Computed values

* Ti8TaWCo6 (I4/mmm): MACE-MPA-0 (machine-learned potential) atomic volume 14.0 A^3/atom
* η-AuSn4 (Ccce), (100) surface, t_film = 6.6 Å: r2SCAN (remark: doubtful: the k-mesh, or the interpolation on it, may be too coarse) density of electronic states g(E) within roughly 0.2 eV on either side of the Fermi level 0.343 states/eV per atom
* Zr3Pd2In (P4/mmm), (110) surface, t_film = 6.6 Å: r²SCAN+rVV10 work function φ 3.85 eV
* CsNaPb2Br6 (R3), neutral Na-site vacancy, pure-element reservoirs, 40-atom supercell: HSE06 (remark: doubtful: it includes the strain energy of another functional's geometry) energy of formation 4.01 eV
* Zr2Ni2Sn (P4_2/mnm): HSE06 density of electronic states g(E) within roughly 0.4 eV on either side of the Fermi level 0.393 states/eV per atom
* SiTe (Cmc2_1), two-dimensional structure, 2 monolayers: r²SCAN+D3(BJ) valence band maximum below the vacuum level 4.65 eV
* BaZrO3 (Imma), substitutional Pb impurity at the Ba site, on 1 of 8 sublattice sites: PBEsol energy of substitution 4.36 eV
* ZrNi2Si2 (I4/mmm): SG4 density of electronic states g(E) within roughly 0.4 eV on either side of the Fermi level 0.608 states/eV per atom
* Ti2RuZn (P4/mmm), neutral Zn-site vacancy, calculated in a cell of 32 atoms: r2SCAN density of electronic states g(E) within roughly 0.4 eV on either side of the Fermi level 0.598 states/eV per atom
* EuFe4Sb12 (Im-3), neutral O interstitial, 34-atom cell: PBEsol (remark: not the ground state) maximum atomic displacement in the host lattice 0.303 Å
* MgAl2O4 (Cmcm), substitutional As impurity at the O site (next to 4 Al), on 1 of 40 sublattice sites: DD-r²SCANH (remark: doubtful) calculated largest eigenvalue gap in the neighborhood of the Fermi level 4.031 eV
* Sr2PbSnO6 (P21/c), neutral Sn vacancy, 40-atom cell: N12 calculated largest eigenvalue gap in the neighborhood of the Fermi level 1.067 eV, calculated HOMO-LUMO energy gap ΔE_HL 0.000 eV